First-principles data

Compound; Case; Method; Remark; O 1s BE (vs. E_vac of the adsorbate-free surface, one-point calibration to experiment) [eV]; O 1s core-level shift with respect to the substrate line [eV]
fluorinated monoclinic HfO2(001), with 7.6 bridging F per nm²; "O atom (bonded to Ru; one of 3 alike) of intact adsorbed RuO4, coverage 0.95 per nm²"; HSE06 ΔSCF on r2SCAN+rVV10 geometries; "its lab check passed, but had no case like this; one of several forms of this termination; the surface is metastable, as it has a lower form; less sure, as electrons probably drifted into a level that the hole pulls down"; 538.46; 1.98